{"compound": "MgGaIO6", "space_group": "P-31c", "method": "DFT-r2SCAN", "electron effective mass m* [m_0]": 0.47}
{"compound": "CdC₄N₂H₄Cl₂", "space_group": "C2/m, monoclinic", "method": "r2SCAN + spin-orbit coupling", "valence-band spin splitting [meV]": 0.00, "valence-band spin-splitting strength α_v [eV Å]": 0.00, "spin splitting Δ_CB [meV]": 0.00, "spin-splitting coefficient α_CB [eV Å]": 0.00}
{"compound": "YAuAl₂", "space_group": "Cmcm, orthorhombic", "method": "DFT-r2SCAN", "remark": "metallic, and in good metals electrons carry most of the heat", "Wiedemann–Franz electronic thermal conductivity at 300 K [W/m·K]": 35, "bulk-to-shear modulus ratio": 1.64, "longitudinal sound velocity v_L [km s⁻¹]": 5.09, "v_t [km s⁻¹]": 2.95, "mean sound speed [km s⁻¹]": 3.27, "Debye temperature θ_D [K]": 363, "glass limit of κ_lat [W/m·K]": 0.85}
{"compound": "BiAuO₃", "space_group": "Pnma, orthorhombic", "method": "r2SCAN+rVV10 shifted to the HSE06 gap", "calculated blueshift of the absorption onset from the bandgap [eV]": 0.13, "lowest photon energy with direct absorption coefficient α_dir ≥ 10 μm⁻¹ [eV]": 3.27, "direct absorption coefficient at 589 nm [per μm]": 0.42, "ideal solar cell efficiency η (thickness L = 0.5 μm, direct absorption) [%]": 18.3}